Simulation summary

Mg2 O8 Sn3 (C2/m, No. 12)
functional: r2SCAN
electron effective mass m_n* (density of states): 0.32 m_e
conduction band effective density of states N_c at 300 K: 4.6e+18 cm^-3
energy difference between the first and second conduction bands: 3.80 eV
hole effective mass: 2.7 m_e
valence-band density-of-states effective mass: 12 m_e
300 K effective density of valence-band states N_V: 1e+21 cm^-3

Ca1 La1 N1 S1 (R3m, No. 160)
functional: r²SCAN shifted to the HSE06 gap
real part of the refractive index at 589 nm with the electric field perpendicular to c: 2.60
real part of the refractive index for E ∥ c at 589 nm: 2.51

Br4 Cl2 Pa1 Tl2 (C2/m, No. 12)
functional: r²SCAN+rVV10
Pa atomic magnetic moment μ(Pa): 0.91 μB

Ca3LaIr (C2/m)
functional: r2SCAN
atomic volume: 34.8 Å3/atom

Co1 La2 O6 Zn1 (R-3, No. 148)
functional: r²SCAN+U shifted to the HSE06 gap
real part of the refractive index at 589 nm with the electric field perpendicular to c: 2.82
real part of the refractive index for E ∥ c at 589 nm: 2.77

Br4 Ge1 K2 (Fdd2, No. 43)
functional: r²SCAN+rVV10
effective mass of electrons along the crystallographic a axis: 1.4 m_e
electron effective mass m_e* along the b direction: 1.8 m_e
electron effective mass along [001]: 2.7 m_e

Al3 Co1 Ge2 Sc3 (P-62m, No. 189)
functional: r2SCAN
mean Bader effective charge Q_B of Sc: 1.50 e
mean Bader effective charge Q_B of Co: -3.44 e
mean Bader effective charge Q_B of Al: 1.26 e
mean Bader effective charge Q_B of Ge: -2.42 e

Br2 Cl4 Cs2 Th1 (C2/m, No. 12)
functional: r²SCAN+rVV10 shifted to the HSE06 gap
n (λ = 589 nm, E at 25° to c): 1.76
n_b(589 nm): 1.78
index of refraction at 589 nm along a principal axis tilted 24° from a: 1.80

Pt4 Ti5 Zn1 (P4/mmm, No. 123)
functional: r2SCAN
magnetic moment per atom: 0.00 μ_B/atom

Ca1 Cr1 O3 (C2/c, No. 15)
functional: r²SCAN+U shifted to the HSE06 gap
long-wavelength refractive index: 2.60
ion-clamped dielectric constant: 6.75
refractive index at 589 nm: 3.13
long-wavelength refractive-index anisotropy: 0.475
birefringence at a wavelength of 589 nm: 1.110
direct-transition absorption onset at α = 1 × 10⁴ cm⁻¹: 2.09 eV

Ba2 Cr1 O6 Sn1 (I4/mmm, No. 139)
functional: r²SCAN+U
electron effective mass m_n* (density of states): 4.4 m_e
conduction band effective density of states N_c at 300 K: 2.3e+20 cm^-3
gap to the next-higher conduction band in the same spin channel: 0.00 eV
hole effective mass: 9.9 m_e
valence-band density-of-states effective mass: 9.2 m_e
300 K effective density of valence-band states N_V: 7e+20 cm^-3

B2 C1 Y1 (Pbam, No. 55)
functional: r2SCAN
interband ε_2 at 0.5 eV: 35
interband ε_2 at 0.75 eV: 16
interband ε_2 at 1 eV: 13
interband ε_2 at 1.25 eV: 13
interband ε_2 at 1.5 eV: 13
interband ε_2 at 2 eV: 8.0